Computed values

Task: estimate the transition-state theory on PBEsol with r2SCAN+rVV10's prefactor result for an isolated Al adatom at an Mg-alloyed B-type step edge on Al(111) (Mg in alternate edge sites) (remark: the same calculation in r2SCAN+rVV10 missed its lab check on barriers; the added element's arrangement is assumed).
Answer: single-path rate of adatom descent at the step via the hopping mechanism at 25 °C 1.6 s⁻¹, single-path rate of adatom descent at the step via the hopping mechanism at 100 °C 550 s⁻¹, single-path rate of adatom descent at the step via the hopping mechanism at 250 °C 420000 s⁻¹ and single-path rate of adatom descent at the step via the hopping mechanism at 400 °C 1.7e+07 s⁻¹

Q: What does transition-state theory on r2SCAN+rVV10 give for the isolated Au adatom on Ir(111) at an A step (square microfacet) (remark: this method missed its lab check on barriers; only a scale, as the barrier is under 3 kT)?
A: The single-path rate of adatom descent at the step via the hopping mechanism at 100 °C is 6.3e+10 s⁻¹, the single-path rate of adatom descent at the step via the hopping mechanism at 250 °C is 1.4e+11 s⁻¹ and the single-path rate of adatom descent at the step via the hopping mechanism at 400 °C is 2.1e+11 s⁻¹.